Calculated properties

We ran rev-vdW-DF2 on the reaction Sc(CH3NCH2)(N(CH3)2)* → Sc(N(CH3)2)* + CH3NCH2* on Al/Sc-terminated Al3Sc(111) (remark: this method missed its lab check) and found that its intrinsic activation energy of the surface step, from the adsorbed reactant is 1.00 eV. We ran optB88-vdW//rev-vdW-DF2 on Ti(HBr)(NH)* → Ti(NH)* + HBr* on N/Ti-terminated TiN(100) (remark: the same calculation in rev-vdW-DF2 missed its lab check; freeing the products takes more than this barrier; a reactant or product has no intact minimum) and found that its intrinsic activation energy of the surface step, from the adsorbed reactant is 0.39 eV. When SiF3N(CH3)2(ads) → SiF2N(CH3)2(ads) + F(ads) on tetragonal MoSi2(110) (Mo/Si termination) is calculated with optB88-vdW//rev-vdW-DF2 (remark: the same calculation in rev-vdW-DF2 missed its lab check; DFT didn't follow the whole path), the intrinsic activation energy of the surface step, from the adsorbed reactant is 0.43 eV and the transition-state energy referenced to the vapor-phase reactant is -0.39 eV. When the reaction CHNH2* → NH2* + CH* on Ru(10-15) is calculated with r²SCAN+rVV10//rev-vdW-DF2 (remark: the same calculation in rev-vdW-DF2 missed its lab check), the intrinsic activation energy of the surface step, from the adsorbed reactant is 1.00 eV. We ran RPBE//rev-vdW-DF2 on MoF2(a) → MoF(a) + F(a) on the Mo(110) surface with a preadsorbed fluorine density of 3.6 atoms/nm² (1.12 nm² cell) and found that its intrinsic activation energy of the surface step, from the adsorbed reactant is 1.00 eV, its reverse activation energy relative to the separately adsorbed products is 0.96 eV and its difference in gas-referenced transition-state energy between the covered and clean surfaces (covered − clean) is 0.17 eV. When the surface reaction CH2NH2_ads → CH2NH_ads + H_ads on single-crystal Rh(111) is calculated with optB88-vdW//rev-vdW-DF2 (remark: the same calculation in rev-vdW-DF2 missed its lab check), the intrinsic activation energy of the surface step, from the adsorbed reactant is 1.33 eV. When Ta(NH2)F5* → Ta(NH2)F4* + F* on the N-terminated ε-TaN(10-11) surface is calculated with optB88-vdW//rev-vdW-DF2 (remark: the same calculation in rev-vdW-DF2 missed its lab check; a bond is so stretched that an adsorbate may be little more than its pieces; the path may not begin at the reactant's pose; the saddle is mainly another motion than the bond's breaking), the intrinsic activation energy of the surface step, from the adsorbed reactant is 0.14 eV. We ran rev-vdW-DF2 on the reaction H2* → 2 H* on Ni/Si-terminated NiSi(111) precovered with 5.2 H per nm² (1.16 nm² cell) (remark: this method missed its lab check on clean surfaces' barriers; the layer rearranges into a higher form than its reference, and a lower one may exist; the search may have missed a lower arrangement of the layer) and found that its intrinsic activation energy of the surface step, from the adsorbed reactant is 0.58 eV, its reverse activation energy relative to the separately adsorbed products is 0.49 eV and its transition-state energy referenced to the vapor-phase reactant is 0.50 eV. We ran RPBE//rev-vdW-DF2 on the reaction Si2H6* → 2 SiH3* on Si-terminated C49-TiSi2(021) (axes a < c < b) (remark: the path may rise further; only an estimate, as no saddle converged; further bonds break past the saddle; the reactant is unbound in this method, so this means little) and found that its intrinsic activation energy of the surface step, from the adsorbed reactant is 0.16 eV. When the reaction CH2C(CH)O* → CH2C(C)O* + H* on Pt(111) is calculated with optB88-vdW//rev-vdW-DF2 (remark: the same calculation in rev-vdW-DF2 missed its lab check), the intrinsic activation energy of the surface step, from the adsorbed reactant is 0.59 eV. We ran rev-vdW-DF2 on the reaction SiH2SiH2* → 2 SiH2* on Si-terminated NiSi2(111) (remark: this method missed its lab check) and found that its intrinsic activation energy of the surface step, from the adsorbed reactant is 1.05 eV. When the reaction CH2OH* → HCHO* + H* on Ir(211) is calculated with r²SCAN+rVV10//rev-vdW-DF2 (remark: the same calculation in rev-vdW-DF2 missed its lab check), the intrinsic activation energy of the surface step, from the adsorbed reactant is 0.63 eV.